Within r2SCANh, MgGa2O4 [P21/c] is found to have a magnetic moment per atom of 0.00 μB per atom.